Computed values

- Ru2YGe2 [I4/mmm, #139]: DFT (r2SCAN) vibrational free energy (50 K) 33 meV/atom, vibrational free energy (100 K) 30 meV/atom, vibrational free energy (200 K) 12 meV/atom, vibrational free energy (298 K) -16 meV/atom, vibrational free energy (600 K) -145 meV/atom, vibrational free energy (1000 K) -375 meV/atom
- CrLaSbO6 [Cc, #9]: r2SCAN+U and HSE06 (remark: signs depend on the cell's orientation) piezoelectric stress coefficient (e11) -0.69 C/m², piezoelectric stress coefficient (e12) -0.33 C/m², piezoelectric stress coefficient (e13) -0.42 C/m², piezoelectric stress coefficient (e15) -0.03 C/m², piezoelectric stress coefficient (e24) 0.04 C/m², piezoelectric stress coefficient (e26) -0.17 C/m²